First-principles data

BP (F-43m) with O on 6.25% of the P sites (2.7×10²¹ cm⁻³), periodic array of neutral dopants, at the undoped r2SCAN lattice, site symmetry 3m, no spin-orbit coupling / LAK on r2SCAN geometries (remark: not checked against measurements) / cell volume times rms matrix element of the dopant potential between conduction states separated by 1.39 Å⁻¹ and lying 0.10 eV from the band edge: 14 eV Å³
SnO2 (P42/mnm) doped on the O site at an atomic ratio Se/(Se + O) = 1.04% (5.7×10²⁰ cm⁻³), neutral-dopant supercell, cell held at the pristine r2SCAN lattice, mirror-only site symmetry, spin-orbit coupling omitted / LAK on r2SCAN geometries (remark: not checked against measurements; another form is close in energy, and other methods may prefer it) / cell volume times rms matrix element of the dopant potential between conduction states separated by 0.57 Å⁻¹ and lying 1.07 eV from the band edge: 34 eV Å³
2H-MoSe2 (space group P63/mmc) with S replacing 1% of the Se atoms (3.2×10²⁰ cm⁻³), layered bulk crystal, periodic neutral dopants, pristine r2SCAN+rVV10 cell, no SOC / r2SCAN on r2SCAN+rVV10 geometries (remark: not checked against measurements) / cell volume times rms matrix element of the dopant potential between conduction states separated by 0.76 Å⁻¹ and lying 0.00 eV from the band edge: 2 eV Å³